DFT results

## CoCu4Al7 (Cmm2), at 8 GPa
r²SCAN results
longest distance from Cu to its first shell of neighbours: 2.556 Å
change in volume: -5.562 %

## Gd₂CN₂O₂ (P3̄m1), +1.5% biaxial strain in the (0001) plane
GGA-PBEsol results
calculated band gap: 2.8 eV

## Al₄SnRhSc (P4/mmm)
HSE results
bulk modulus: 105 GPa

## Ga₆PdBa (P4/mmm)
optB88-vdW results
calculated band gap: 0.0 eV